Computed values

1. a free-standing (011) film of 8 cation layers cut from polar orthorhombic (Pca21) Hf0.5Zr0.5O2, polar axis c, Hf and Zr in alternate planes, 1×2 cell, with 3 × (OH⁻ added on the positive face and H⁺ added on the negative face) per 75 Å² cell: LDA on r2SCAN+rVV10 geometries (remark: not checked against measurements; includes the effect of the field from its faces' net charge; the bare film is only metastable; it may have no barrier to the lower form; only metastable) H2O uptake energy of the bare film, normalised to the number of charge pairs placed on its faces (negative if favourable) -2.714 eV
2. free-standing HfO2 slab (parent phase: polar orthorhombic Pca21, orientation: (010), cation layers: 6), polar axis ∥ c, double-sided NH3 adsorption at 1 per 26 Å² per face: LDA on r2SCAN+rVV10 geometries (remark: not checked against measurements; the bare film is only metastable) average adsorption energy E_ads per NH3 molecule, referenced to the clean slab (negative if favourable) -1.965 eV